Computed values

[CdCl4]²⁻ in aqueous solution, tetrahedral, spin multiplicity 1; ωB97M-V/SMD//B3LYP-D4 with no outer waters; cadmium–chlorine Wiberg bond order (WBO) 0.21